Simulation summary

Compound	Symmetry	Case	Theory	Distance from the Pb atom to its nearest neighbour, F (charge +1) [Å]	Displacement of the Pb atom from the lattice site (charge +1) [Å]	Distance from the Pb atom to its nearest neighbour, F (charge 0) [Å]	Displacement of the Pb atom from the lattice site (charge 0) [Å]	Distance from the Pb atom to its nearest neighbour, F (charge -1) [Å]	Displacement of the Pb atom from the lattice site (charge -1) [Å]
alpha-AlF3	No. 167	Pb-on-Al substitution	hybrid DFT (HSE06)	2.01	0.01	2.15	0.00	2.27	0.36